Simulation summary

Ba2SrZn3O6 in C2
functional: DFT (PBEsol)
G_H: 33.70 GPa
E_Hill: 90.34 GPa
maximum zone-centre vibrational frequency of the computational cell: 625.2 cm-1
enthalpy of mixing ΔH_mix from the P3121 end members BaZnO2 and SrZnO2: 1.481 meV atom⁻¹
Hill-averaged Poisson ratio: 0.340
polycrystalline longitudinal sound velocity: 4.946 km s⁻¹